{"formula": "Rb4PdPtC4", "sg": "C2/m", "case": "(010) surface, 5.3 Å film", "xc": "GGA-PBEsol", "ionisation energy [eV]": 1.41}
{"formula": "alpha-SnO", "sg": "P4/nmm", "case": "sheet, 2 layers", "xc": "rVV10", "ionisation energy [eV]": 4.72, "lab value": "SnO (P4/nmm): ionisation energy 4.65 eV (film, p-type, measured in air, photoelectron spectroscopy in air)"}
{"formula": "Pb5HfTi4O15", "sg": "Cm, #8", "case": "neutral Ti-site vacancy (site 2 of 4), relative to the pure elements, supercell of 25 atoms", "xc": "r²SCAN", "ΔE_f [eV]": 12.38}
{"formula": "ZnAs", "sg": "Pbca", "case": "(001) surface, 3.8 Å film", "xc": "PBE+D3", "ionisation energy [eV]": 4.71}